adsorbed SiI4 on Si-terminated Mo5Si3(110) by rev-vdW-DF2 => shortest bond from adsorbate Si to surface Si 2.60 Å, shortest bond from adsorbate I to surface Mo 2.81 Å, longest I-Si bond length within the adsorbate 2.80 Å
SiN:H (amorphous, H content 20 at.%, model Si44N62H26), one Kr atom by PBE0-D3(BJ) on r2SCAN+rVV10 geometries (remark: not checked against measurements; the glass is a bond-switching model) => solution energy at the lowest site (from the free gas, negative if bound, median over 5 cells) 0.37 eV
m-ZrO2 (-111) slab in vacuum (P21/c, 2 cation layers), H2O coverage of 4 per 44 Å² on each side by r2SCAN+rVV10 (remark: not checked against measurements) => effective coordination number in cation layer 1 (counted from the surface, mean of both faces) 6.7
hydroxylated (0001) slab of hexagonal La2O3 (OH coverage: 10.0 nm⁻²), C atom (in C4H12HfN2; bonded to 3 H and N; one of 4 alike) of the adsorbed product of the step O-H* + O-Hf(NMe2)3* → (O)2Hf(NMe2)2* + HNMe2 (earlier: Hf(NMe2)4 binds at O-H and loses NMe2 as HNMe2), surface concentration Γ = 0.83 nm⁻² by PBEsol ΔSCF on r2SCAN+rVV10 geometries (remark: not checked against measurements; one of several forms of this termination; the surface is metastable, as it has a lower form; the product may have lower forms; a little less sure, as it converged slowly) => core-level C 1s binding-energy shift (relative to C bonded to 3 H and N in gaseous Hf(NMe2)4) -1.71 eV
densified amorphous SiO2 network, one HF molecule, at one cell's limiting aperture, a ring window of 10 Si and 10 O atoms, centered 1.87 Å from the closest atom of the undeformed glass, nearest contact H–O 1.58 Å by r2SCAN+rVV10 (remark: the glass is a bond-switching model) => length of the hop over the barrier 4.4 Å, largest net move of an atom of the glass in the hop over the barrier 0.2 Å, barrier of that single hop from its shallower side (at coarser settings) 0.88 eV, barrier of that single hop from its deeper side (at coarser settings) 1.06 eV
reaction Mo(CH2CHCH2)Cp(CO)2* → MoCp(CO)2* + CH2CHCH2* on Mo(110) by optB88-vdW//rev-vdW-DF2 (remark: this method puts whole depositions too far uphill) => reaction energy (each species adsorbed separately) -1.33 eV
amorphous oxide of In and Zn in the atomic ratio 1:5, O atom (neighbours Zn at 1.95 Å (which has 4 O), Zn at 1.98 Å (4 O), Zn at 2.03 Å (4 O), Zn at 2.06 Å (4 O); H at 2.18 Å; 2.18 Å from the defect) at interstitial H (charge 0; as H on metal; nearest metals Zn at 1.7 Å, Zn at 1.7 Å, Zn at 2.6 Å, Zn at 2.8 Å and Zn at 2.9 Å) by DFT-r2SCAN (remark: a learned potential made the glass; this form is never the stable one in HSE06) => isotropic ¹⁷O hyperfine coupling -42.5 MHz, principal ¹⁷O hyperfine value (smallest in size) -21.3 MHz, principal ¹⁷O hyperfine value (middle in size) -21.6 MHz, principal ¹⁷O hyperfine value (largest in size) -84.7 MHz
clean TiN(100) surface, MoO2Cl2 adsorbed, surface cell area 1.16 nm² by transition-state theory on optB88-vdW//r2SCAN+rVV10 (remark: not checked against measurements) => Arrhenius activation energy of molecular desorption (250 °C) 4.26 eV, log10 of the rate constant of molecular desorption in s⁻¹ (150 °C) -32.0, log10 of the rate constant of molecular desorption in s⁻¹ (250 °C) -22.2, log10 of the rate constant of molecular desorption in s⁻¹ (350 °C) -15.7, log10 of the rate constant of molecular desorption in s⁻¹ (450 °C) -10.9